The reaction Ge2H6(g) → GeH3* + GeH3* (dissociative adsorption) at the two atoms of the upper terrace's last dimer (bare Si and bare Si) on otherwise H-covered Si(001)-2×1 with rebonded SB steps (4.73 nm² cell) was studied in rev-vdW-DF2//r²SCAN+rVV10 (remark: not checked against measurements), where its adsorption energy before reaction (negative if bound) equals -0.39 eV and its reaction energy (from the separated reactants to the product, at the best site found) equals -2.35 eV.

The reaction O-Si(nPr)Cl2* + H → O-Si(nPr)Cl* + HCl (ligand's removal by a hydrogen atom; following O-H* + Si(nPr)Cl3 → O-Si(nPr)Cl2* + HCl; the grafted Si is bonded to one O of the surface) on SiO2(101) surface (α-cristobalite) bearing 4.9 OH/nm² as single silanols (cell cross-section 1.63 nm² parallel to the surface) was studied in ωB97M-V//r²SCAN+rVV10 (remark: not checked against measurements), where its adsorption energy before reaction (negative if bound) equals 0.03 eV, its reaction energy (from the separated reactants to the separated products) equals 0.55 eV, its reaction energy (from the separated reactants to the adsorbed products, before desorption) equals 0.26 eV and its desorption energy of the gaseous product equals 0.29 eV.

Within rev-vdW-DF2//r²SCAN+rVV10, the reaction AsH3(g) + Cl* → AsH2* + HCl(g) (exchange with a surface group; the two bonds swap partners) at a surface Ge atom next to Ge on Cl-covered Si(001)-2×1 (2.36 nm² cell) (remark: not checked against measurements) is found to have an adsorption energy before reaction (negative if bound) of -0.13 eV, a reaction energy (from the separated reactants to the separated products) of -0.05 eV and a reaction energy (from the separated reactants to the adsorbed products, before desorption) of 0.16 eV.